First-principles data

| Formula | Space group | System | Functional | Remark | Result |
|---|---|---|---|---|---|
| unmodified RuAl (110) surface | - | ordered monolayer of the phosphonic acid C6H2F5O3P (R-PO(OH)2 → RPO3H* + ½ H2, R = pentafluorophenyl), 3.19 molecules per nm², 2 per cell | rev-vdW-DF2 | this kind of calculation missed its lab check; r2SCAN+rVV10's magnetism here may be an artefact; such tilts were far too large | average chain tilt angle with respect to the surface normal 34 ° |
| Ge | Fd-3m | cobalt interstitial at the 90° Shockley partial, Burgers vector 1/6⟨112⟩, line along ⟨110⟩, glide plane (111), core structure: glide set, with the double-period reconstruction, one defect per 16.1 Å of line | HSE06 on r²SCAN geometries | the same calculation in r2SCAN missed its lab check in Si; an electronic state is unsure | defect–dislocation binding energy at midgap E_F, q = -1 at the core and q = +1 in the bulk, positive for attraction 0.29 eV; segregation energy to the dislocation for charge state +1, sign chosen so that positive means attraction 0.14 eV; segregation energy to the dislocation for charge state 0, sign chosen so that positive means attraction 0.74 eV |
| a-SiO2 surface, F surface density 4.1 nm⁻² | - | ligand transfer F* + GaCl3 → Cl* + GaFCl2, which hands Cl to a top Si atom (originally bonded to 3 O and 1 F), 1.45 nm² cell | RPBE//r²SCAN+rVV10 | not checked against measurements; one patch of a glass that a learned potential made; the surface is metastable, as it has a lower form | energy of adsorption before the reaction step (negative if bound) 0.22 eV; ΔE_r from isolated reactants to desorbed products 0.85 eV; ΔE from separated reactants to adsorbed products, prior to desorption 1.53 eV; E_des(product) -0.68 eV |
| gaseous InCl(NH2) | - | name: amidochloroindium | binary-encounter-Bethe (BEB) theory on Hartree-Fock orbitals with an ωB97M-V threshold | this method missed its lab check | maximum total electron-impact ionization cross section 9.73 Å² |
| amorphous oxide of Ga and Zn in the atomic ratio 5:1 | - | O atom (of a hydroxyl; neighbours Ga at 1.92 Å (which has 4 O), Ga at 1.95 Å (5 O); H at 0.993 Å; 0.99 Å from the defect) at interstitial H (charge +1; as a hydroxyl; nearest metals Ga at 2.3 Å, Ga at 2.4 Å, Ga at 2.7 Å, Ga at 2.9 Å and Ga at 3.0 Å), 1 eV broadening, energy scale calibrated to ZnO's measured peak | r²SCAN with a full core hole | not checked against measurements; a learned potential made the glass | O K-edge XANES peak height (absolute cross section, peak 1 of 2) 0.92 Mb; O K-edge absorption cross section at the 2nd of 2 peaks 1.52 Mb |
| bare W(110) | - | surface W atom (bonded to 10 W, and to N of the adsorbate; 0.1 Å above the adsorbate-free surface's top heavy atom) beside intact adsorbed HNMe2, coverage 0.88 per nm² | PBEsol ΔSCF on r²SCAN+rVV10 geometries | its lab check passed, but had no case like this | W 4f7/2 core-level binding energy relative to E_F (calibrated against one experimental peak) 31.33 eV; ΔE_B(W 4f7/2) relative to the substrate line -0.06 eV |
| gas-phase reaction Hf(CH3)2Cp2 + SiH3OSiOSiH3 → Hf(Si(CH3)(OSiH3)2)(CH3)Cp2 | - | second reactant: a molecular model of a twofold Si, which is a silylene; surface modeled: silica | PW6B95-D3(BJ)//ωB97X-D3(BJ) | not checked against measurements | enthalpy of activation at 298 K (singlet pathway, from separated reactants) -29.2 kJ mol⁻¹ |
| Si(001)-(2×1) surface terminated with hydrogen except at the reaction site | - | band of the antisymmetric Si-C stretch of C bonded to four Si (mixed with the rock of SiH3 bonded to C; the lower in wavenumber of 2 such; 2 modes per cell) at the reacting site after the step Si2H6(g) → SiH3* + SiH3* (at the two atoms of one dimer (bare Si and bare C)), 2.4 nm² cell | DFT (PBEsol) | the product may have lower forms; less sure, as it couples to atoms that were held | harmonic vibrational frequency (intensity-weighted average) 519 1/cm |